First-principles data

compound	space group	system	method	remark	result
IrAl₃	P6₃/mmc, hexagonal	Na₃As-type crystal, [101̄0] tensile test, cell otherwise free to relax	RPBE	-	true tensile stress (at 1% tensile strain) 0.72 GPa; true tensile stress (at 2.5% tensile strain) 1.93 GPa; true tensile stress (at 5% tensile strain) 3.36 GPa; true tensile stress (at 7.5% tensile strain) 5.03 GPa; true tensile stress (at 8.8% tensile strain) 6.09 GPa; true tensile stress (at 10% tensile strain) 7.15 GPa
the aqueous cleavage of the Si-O bond of Si(OH)2F-OSiH3 (a cluster model of SiO2) by OH⁻	-	6 further explicit waters, etchant at 1 mol/L, associative path	r2SCAN-D4/SMD//B3LYP-D4	this method missed its lab check	Gibbs energy barrier at 25 °C (largest rise from the reactants or any minimum reached first) 51.3 kJ/mol; log10 of the Eyring rate per bond in s⁻¹ (25 °C, 1 mol/L of etchant) 3.8
a-InGaZnO (In:Ga:Zn = 2:3:1)	-	In atom (bonded to 6 O at 2.12 to 2.31 Å), undefected host, quenched structure no. 4	r2SCAN meta-GGA	such values missed their lab check, which had only other elements; a learned potential made the glass; the sign means little, as η is near 1	quadrupole coupling C_Q of ¹¹⁵In -133 MHz; field-gradient asymmetry η 0.96
iridium (Ir)	Fm3̄m, cubic	[11̄2]-oriented step edge on the (110) face, Ir atom coordinated by 10 atoms within 3.25 Å, non-reconstructed (7 5 1̄) vicinal with single-height steps separating terraces of width 6.6 Å	DFT (PBEsol)	-	outward displacement from the bulk site (normal to the vicinal surface) 0.03 Å; mean change in its bond lengths from the bulk -0.4 %; centre of its occupied d states (relative to the Fermi level) -3.40 eV
α-cristobalite SiO₂(101) surface with 4.9 single silanol groups per nm²	-	band of the bend of OH bonded to Si (mixed with the Si-O stretch of OH bonded to Si; motion of the slab's own bonds; one mode per cell) at the reacting site before the step O-H* + Ir(EtCp)(cod) → O-Ir(cod)* + EtCpH (cod = 1,5-cyclooctadiene), 1.6 nm² surface cell	DFT (PBEsol)	not checked against measurements; rough, from few k-points	infrared intensity (per cell, summed over both in-plane directions) 110 km/mol
hydroxylated (1̄11) surface of monoclinic HfO₂ (2.3 terminal OH/nm², 2.3 bridging OH/nm², 2.3 H₂O/nm²)	-	N atom (in C2H7N, which has no bond to the surface; bonded to H and 2 C; accepting an H bond from O, donating an H bond to O) of reacted Hf(NMe2)4 (split into C6H19HfN3 (with H from the slab, on Hf and O) and C2H7N (with H from the slab, with no bond to the surface)), surface concentration Γ = 0.76 nm⁻²	HSE06 ΔSCF on r2SCAN+rVV10 geometries	not checked against measurements; other products may be lower	core-level N 1s binding-energy shift (relative to N bonded to 2 C and Hf in gaseous Hf(NMe2)4) 1.89 eV
amorphous InGaZnO₄ with 6.9 OH/nm²	-	band of the bend of OH bonded to Ga (one mode per cell) at the reacting site before the step O-Si(SiCl3)Cl2* + H2O → O-Si(SiCl3)Cl(OH)* + HCl (earlier: Si2Cl6 binds at O-H and loses Cl as HCl; SiCl3 = trichlorosilyl), 1.2 nm² surface cell	rev-vdW-DF2	such values missed their lab check in r2SCAN+rVV10; one small patch, and a learned potential made the glass	harmonic wavenumber 848 cm-1
amorphous La2Si2O7	-	one Ne atom, at one cell's bottleneck, in a ring of 3 La, 1 Si and 4 O atoms, centred 1.3 Å from the nearest atom of the undisturbed glass, closest contact Ne to O 2.42 Å	rev-vdW-DF2 on r2SCAN+rVV10 geometries	not checked against measurements; a learned potential made the glass; bonds of the glass change; a structure isn't fully relaxed	barrier to diffusion (highest point of the easiest path through the glass, relative to the lowest site) 1.64 eV
TiN(111), with a full layer of NH in the places of the next N	-	Ti atom (in I3Ti; bonded to 3 I, and to 3 N of the surface) of the adsorbed product of the step N-H* + TiI4 → N-TiI3* + HI, coverage 1.08 per nm²	PBEsol ΔSCF on r2SCAN+rVV10 geometries	its lab check passed, but had no case like this; an idealized termination; its calibration, in a metal, may not carry over; the product may have lower forms; less sure for a transition metal in a compound	core-level Ti 2p3/2 binding energy (from the Fermi level, calibrated to one measured line) 455.30 eV
intermediate in the aqueous oxidation of the Si-C bond of Si(OH)2F-CH2SiH3 (a cluster model of SiC or SiCO) by H2O2	-	3 further explicit waters, etchant at 1 mol/L, multistep oxidation; at this point: adduct	B3LYP-D4/C-PCM	-	Si-C distance (bond to the leaving group) 1.871 Å
clean InP(110)	-	O atom (bonded to P of the surface) of adsorbed atomic O, surface concentration Γ = 0.68 nm⁻²	r2SCAN+rVV10	-	bond length O-P (to the surface) 1.51 Å; height above the adsorbate-free surface's top heavy atom 1.0 Å
(0001) face of wurtzite-structure ZnO after hydroxylation, carrying 5.6 OH bridges per nm²	-	surface O atom (bonded to H and Zn, and to Si of the adsorbate; donating an H bond to O; 0.5 Å above the adsorbate-free surface's top heavy atom) beside intact adsorbed SiMe2(NMe2)2, surface concentration Γ = 0.92 nm⁻²	PBEsol ΔSCF on r2SCAN+rVV10 geometries	its lab check passed, but had no case like this; the slab has an unscreened polarization field; the slab's own field lowers the top's lines by roughly 0.2 eV against the substrate's; a bond of the surface opens	core-level O 1s binding energy (from the vacuum level of the adsorbate-free surface, calibrated to one measured line) 534.57 eV; core-level O 1s binding-energy shift (relative to the substrate's own line) 1.05 eV